Simulation summary

ordered Mg0.5Zn0.5Zr2 (P4/mmm)
functional: SevenNet-l3i5 (machine-learned potential)
V/N: 21.8 Å³ per atom